Computed values

Calculations on an O atom (neighbours Zn at 1.91 Å (which has 4 O), Zn at 1.95 Å (3 O), Zn at 2.05 Å (4 O), In at 2.23 Å (5 O); 2.68 Å from the defect) at an O vacancy (charge 0; the missing O was bonded to 2 In, 1 Ga and 1 Zn; nearest metals Ga at 1.6 Å, In at 1.9 Å, Zn at 2.0 Å, In at 2.3 Å and In at 3.6 Å) in a-InGaZnO4 (cooling rate 270 K/ps) (1 eV line broadening, absolute energy scale set by the measured peak of ZnO) with r2SCAN with a full core hole (remark: such values missed their lab check; a learned potential made the glass) yield an onset of the O K-edge absorption (where the cross-section reaches 0.25 Mb) of 532.09 eV, a centroid of the O K-edge absorption (over 528 to 548 eV) of 538.39 eV, a peak energy of the O K-edge absorption (1st of 2 peaks) of 535.3 eV and a peak energy of the O K-edge absorption (2nd of 2 peaks) of 546.6 eV.